According to PET-MAD-S 1.6 (machine-learned potential), a (001)-oriented surface of OsGa₂ (Fddd) (8.7 Å slab) has a γ_surf of 1.99 J m-2. At the PET-OMat-S (machine-learned potential) level, Sc₂Ga₃AlN₆ (Cmmm) shows a formation energy per atom of -0.80 eV atom⁻¹. According to r2SCAN+D3(BJ), SbInSeTe₂ (R3m) has an a-axis length of 4.185 Å, a c-axis lattice parameter of 29.77 Å, a ρ of 6.297 g/cc, an average nearest-neighbour interatomic distance of 2.921 Å and an average interlayer distance d of 9.925 Å. At the HISS level, a neutral vacancy on the S sublattice (next to 1 Bi and 2 Sb) in a sheet of ordered BiSbS₁.₅Te₁.₅ (periodic cell with 20 atoms) (remark: doubtful) shows a computed widest band gap in the vicinity of the Fermi level of 0.623 eV.